With r²SCAN+rVV10, we obtain for HgInGaTe<sub>4</sub> [I-4] a m<sub>h</sub> (∥ ab) of 0.46 m_0 and a c-axis hole effective mass of 0.53 m_0. With r²SCAN+U, we obtain for CoTiTaO<sub>6</sub> [P4<sub>2</sub>nm] a m<sub>h</sub> (∥ ab) of 1.9 m_0 and a c-axis hole effective mass of 2.2 m_0.